When Sn(NMe2)4 adsorbed on hydroxylated monoclinic ZrO2(-111), with 4.5 bridging OH per nm² (not dissociated, surface concentration 0.75E14 cm-2) is calculated with ωB97M-V//r²SCAN+rVV10 (remark: not checked against measurements; a bond of the surface opens), the electronic adsorption energy ΔE_ads, exothermic negative is -2.38 eV. When a Si vacancy near the SiO2/Si(110) interface (site with 4 bonded Si neighbours, 8.6 Å into Si from interface 1) is calculated with HISS (remark: one site in one model; the same calculation in HSE06 missed its lab check), the energy of the +2/+1 charge transition level above the valence-band maximum of silicon is 0.00 eV, the energy of the +1/0 charge transition level above the valence-band maximum of silicon is 0.38 eV, the energy of the 0/-1 charge transition level above the valence-band maximum of silicon is 0.96 eV and the energy of the -1/-2 charge transition level above the valence-band maximum of silicon is 1.27 eV. When MoSi2-type Ti2Zn [I4/mmm] (r2SCAN structure) is calculated with r²SCAN + Boltzmann transport with a constant mean free path (remark: not checked against measurements), the Δρ⊥/ρ0 (orbital, averaged over three axes, Bλ = 100 T·nm) is 0.49 %, the Δρ⊥/ρ0 (orbital, averaged over three axes, Bλ = 1000 T·nm) is 23 %, the orbital Δρ/ρ (B ∥ I, three-axis average, Bℓ = 100 T nm) is 0.20 % and the orbital Δρ/ρ (B ∥ I, three-axis average, Bℓ = 1000 T nm) is 9.1 %. We ran optB88-vdW//rev-vdW-DF2 on *CH2CHC(O)CHCC + *O → *CHCHC(O)CHCC + *OH on Rh(211) (remark: the same calculation in rev-vdW-DF2 missed its lab check) and found that its activation barrier with respect to the separately adsorbed reactants is 1.31 eV. We ran LAK + Landauer transport on the fcc-Al Σ9 ATGB with boundary planes (771) and (-5-57) and rotation axis [1-10] (remark: the same calculation in r2SCAN missed its lab check) and found that its resistance–area product (RA) is 0.460 fΩ m², its mean reflection coefficient for electrons arriving from the (771) grain is 37.5 %, its mean reflection coefficient for electrons arriving from the (-5-57) grain is 39.3 % and its Landauer G/A is 0.8355 ×10¹⁵ S/m². When tetrakis(dimethylamido)hafnium adsorbed on a full inhibitor layer of acetic acid (bound by AcOH + OH* → C2H3O2* + H2O; 3.4 per nm²), less one molecule per cell, on amorphous SiO2 with 4.1 OH per nm² (1.45 nm² cell) is calculated with r²SCAN+rVV10 (remark: one patch of a glass that a learned potential made; the slab has a lower form), the shortest distance from the molecule's Hf to an inhibitor's O is 2.36 angstrom, the height of the precursor Hf atom above the topmost heavy atom of the undisturbed layer is 0.2 angstrom and the adsorbate net charge from Bader analysis is 0.07 e. We ran r²SCAN ΔSCF on an O atom (neighbours Zn at 1.96 Å (which has 4 O), Zn at 1.98 Å (5 O), Zn at 2.11 Å (4 O), In at 2.14 Å (5 O); 2.5 Å from the defect) at interstitial H (charge -1; as H on metal; nearest metals Ga at 1.7 Å, In at 1.8 Å, Zn at 2.7 Å, In at 3.2 Å and In at 3.3 Å) in amorphous oxide with a metal composition of In:Ga:Zn = 3:1:1 (remark: not checked against measurements; a learned potential made the glass; usually not the lowest form at this charge; without the cell's charged background, about 0.2 eV higher per unit of positive charge) and found that its O 1s binding energy relative to the average for oxygen in the defect-free film is -0.62 eV. We ran HSE06 on interstitial H in amorphous InGaZnO4 of low density (5.24 g/cm³) (mean over 3 sites with 1 In + 1 Ga around the hydroxyl's O) (remark: a learned potential made the glass; not checked against measurements) and found that its lowest barrier for a single proton hop to another O in the +1 charge state is 0.84 eV.